| Crystal | Symmetry | Case | Functional | Remark | Result |
|---|---|---|---|---|---|
| tetragonal ScPtCu₂ intermetallic | I4/mmm, #139 | - | r²SCAN | - | Vzz at the Pt nucleus -32.9 ×10²¹ V/m²; Pt quadrupolar asymmetry parameter ηQ 0.00 |
| monoclinic rubidium cerium chromium sulfide (Rb₃Ce₂CrS₆) | C2/m, #12 | - | HSE06 | - | computed direct band gap 2.49 eV |
| MnIr3 | I4/mmm | - | r2SCAN with spin–orbit coupling | - | magnetocrystalline anisotropy energy per unit volume -2.25 MJ/m³; E_MAE -0.78 meV per magnetic atom |
| tetragonal magnesium zinc nitride (Mg₂ZnN₂) | I4/mmm, #139 | nitrogen-site oxygen | r2SCAN with HSE06 band edges | further charges may be stable | charge-state transition level (+/0) referenced to the VBM 1.29 eV |
| triclinic Se1 Te1 | P1, #1 | - | r2SCAN+rVV10 | - | √⟨u²⟩ per Cartesian component for Te at 298 K 0.117 Å; √⟨u²⟩ per Cartesian component for Se at 298 K 0.123 Å |
| hexagonal Ga2S3 | P61 | electrons | HSE06 with spin–orbit coupling | - | peak relaxation-time-normalized power factor at 900 K with S at least 100 μV K⁻¹ in absolute value 26 ×10¹⁰ W/(m K² s) |
| monoclinic tin niobium oxide (SnNb₂O₆) | C2/c, #15 | vacant oxygen site, site 8f at 0.07 0.08 0.59, in the growth that favours it most | r2SCAN with HSE06 band edges | further charges may be stable | defect formation enthalpy with the Fermi energy at midgap 1.02 eV |
| monoclinic Ba₂Ga₂Sn intermetallic | C2/m, #12 | 119Sn Mössbauer spectrum | r²SCAN | - | Sn quadrupolar asymmetry parameter ηQ 0.09 |
| orthorhombic ordered Ba₀.₂₅Sr₀.₇₅O | Cmmm, #65 | strontium-site vanadium, site 2b at 0.5 0 0 | r2SCAN with HSE06 band edges | - | classical CC-diagram barrier to nonradiative electron trapping by a defect of charge +3 0.12 eV; emission peak energy for radiative electron capture in charge state +3 0.80 eV |
| tetragonal Rh₆IrCu intermetallic | P4/mmm, #123 | 193Ir Mössbauer spectrum | r²SCAN | - | Ir quadrupole splitting -0.19 mm/s; Vzz at the Ir nucleus -1.26 ×10²¹ V/m²; Ir quadrupolar asymmetry parameter ηQ 0.00 |
| rhombohedral manganese palladium fluoride (MnPdF₆) | R3̄, #148 | - | r2SCAN+U | - | mean Mn Bader volume 6.3 Å³; mean Pd Bader volume 14.2 Å³; mean F Bader volume 13.1 Å³ |
| SrPdAgSb2 | I-4m2 | - | r2SCAN+rVV10 | - | visible light transmittance of a 10 nm film 39 % |
| tetragonal silver palladium gold fluoride (AgPdAuF₆) | P4₂nm, #102 | 197Au Mössbauer spectrum | r²SCAN | - | Au quadrupole splitting 0.26 mm/s; Vzz at the Au nucleus 2.32 ×10²¹ V/m²; Au quadrupolar asymmetry parameter ηQ 0.56 |
| monoclinic MgCm₂IrO₆ | P2₁/c, #14 | 193Ir Mössbauer spectrum | r²SCAN | - | Ir quadrupole splitting -3.86 mm/s; Vzz at the Ir nucleus -24.7 ×10²¹ V/m²; Ir quadrupolar asymmetry parameter ηQ 0.28 |
| orthorhombic TaIrCu intermetallic | Imm2, #44 | - | r²SCAN | - | Ir NQCC (absolute value) 254 MHz; Ir NQR frequency ν_NQR (highest line) 136 MHz; Cu quadrupolar asymmetry parameter ηQ 0.07 |
| orthorhombic barium manganese silicide (BaMnSi) | Cmcm, #63 | - | r2SCAN with spin–orbit coupling | - | magnetocrystalline anisotropy energy per unit volume 0.28 MJ/m³; E_MAE 0.16 meV per magnetic atom |
| orthorhombic La₃PtGa₃ intermetallic | Imm2, #44 | - | r²SCAN | - | Vzz at the Pt nucleus 36.1 ×10²¹ V/m²; Pt quadrupolar asymmetry parameter ηQ 0.15 |
| trigonal cesium gadolinium yttrium sulfide (Cs₂GdYS₄) | P3̄m1, #164 | - | r2SCAN with spin–orbit coupling | - | magnetocrystalline anisotropy energy per unit volume 0.013 MJ/m³; E_MAE 0.019 meV per magnetic atom |
| trigonal silver manganese iridium oxide (AgMnIrO₆) | P3̄1c, #163 | - | r²SCAN | - | Vzz at the Ir nucleus 1.72 ×10²¹ V/m²; Ir quadrupolar asymmetry parameter ηQ 0.00; Ir NQCC (absolute value) 34.0 MHz; Ir NQR frequency ν_NQR (highest line) 17.0 MHz |
| triclinic Ba3 O18 P4 V2 | P1̄, #2 | vanadium-site manganese, in equilibrium with the phases into which the crystal would decompose | r2SCAN with HSE06 band edges | further charges may be stable | defect formation enthalpy with the Fermi energy at midgap 1.64 eV |
| rhombohedral Sc₄IrPd₂Zn intermetallic | R3̄m, #166 | - | r²SCAN | - | Vzz at the Ir nucleus 2.26 ×10²¹ V/m²; Ir quadrupolar asymmetry parameter ηQ 0.00; Ir NQCC (absolute value) 44.5 MHz; Ir NQR frequency ν_NQR (highest line) 22.3 MHz |
| trigonal Bi2 Ge2 Se5 | P3̄m1, #164 | - | r2SCAN with spin–orbit coupling | The undoped crystal's own electrons and holes change the coefficient by 10 μV/K or more up to 10¹⁹ per cm³ at 600 K and up to 10²⁰ at 900 K, and the second set's often at heavier doping and lower temperature too. Those values hang on the gap, and on giving electrons and holes the same relaxation time. r2SCAN usually makes a gap too narrow. HSE06 gives these bands a gap of 0.39 eV | Seebeck coefficient along a at zero doping and T = 900 K 17 μV/K |
| orthorhombic LaAuAl₂ intermetallic | Cmcm, #63 | - | r²SCAN | - | Vzz at the Au nucleus 6.98 ×10²¹ V/m²; Au quadrupolar asymmetry parameter ηQ 0.94 |
| monoclinic BaY₃Ir intermetallic | P2₁/m, #11 | - | r²SCAN | - | Ba quadrupolar asymmetry parameter ηQ 0.43; Vzz at the Ir nucleus -23.9 ×10²¹ V/m²; Ir quadrupolar asymmetry parameter ηQ 0.42 |
| rhombohedral LaAlO₃ | R3̄c, #167 | oxygen-site nitrogen adjacent to aluminum-site hafnium | r²SCAN | Hf_Al–N_O(+5) is lower with its parts further apart; Hf_Al–N_O(+5) may not be converged; Hf_Al–N_O(+4) has rearranged away from the named sites; Hf_Al–N_O(+4) may not be converged | charge-state transition level (5+/4+) referenced to the VBM -0.45 eV |
| orthorhombic O7 P2 Zr1 | Pnnm, #58 | zirconium-site niobium | r2SCAN with HSE06 band edges | The perfect crystal gains by a distortion that a defect or a carrier set off in another calculation, so it is probably unstable at 0 K, and these numbers are for the undistorted form | no-phonon line energy for hole trapping by the defect in charge state 0 3.91 eV; Franck-Condon shift dFC for capture of a hole by a center of charge 0 1.15 eV; average phonon energy for hole capture in charge state 0 111 meV; crossing-point barrier for nonradiative multiphonon hole capture by the center in charge state 0 1.66 eV; PL band maximum ħω_max for radiative capture of a VBM hole in charge state 0 2.76 eV; PL FWHM (300 K, hole capture, initial charge 0) 0.85 eV |
| orthorhombic La₂MnNi₂ intermetallic | Immm, #71 | - | r2SCAN with spin–orbit coupling | - | m_orb(La) for M ∥ [1 0 3̄] -0.003 Bohr magnetons; m_orb(Mn) for M ∥ [1 0 3̄] 0.010 Bohr magnetons; mL(La) with the spin axis along [1 0 0.09] -0.003 Bohr magnetons; mL(Mn) with the spin axis along [1 0 0.09] -0.006 Bohr magnetons |
| orthorhombic yttrium tungsten carbide (YWC₂) | Pnma, #62 | - | HSE06 with spin–orbit coupling | - | Seebeck coefficient along a at zero doping and T = 300 K 3 μV/K; Seebeck coefficient along a at zero doping and T = 600 K 7 μV/K; Seebeck coefficient along a at zero doping and T = 900 K 10 μV/K |
| trigonal nickel iron iridium oxide (NiFeIrO₆) | P3̄1c, #163 | 193Ir Mössbauer spectrum | r²SCAN | - | Ir quadrupole splitting 1.39 mm/s; Vzz at the Ir nucleus 9.04 ×10²¹ V/m²; Ir quadrupolar asymmetry parameter ηQ 0.00 |
| CaTa₄O₁₁ (112̄0) on V₂Se₉ (110) | - | - | r2SCAN+rVV10 | - | work of separation per unit area 0.41 J m⁻² |
| Zr5Fe6Al | Immm | - | r2SCAN with spin–orbit coupling | - | magnetocrystalline anisotropy energy per unit volume 0.0085 MJ/m³; E_MAE 0.0017 meV per magnetic atom |
| trigonal Ir1 Ni1 O6 Te1 | P3̄1c, #163 | 193Ir Mössbauer spectrum | r²SCAN | - | Ir quadrupole splitting 3.06 mm/s; Vzz at the Ir nucleus 19.9 ×10²¹ V/m²; Ir quadrupolar asymmetry parameter ηQ 0.00 |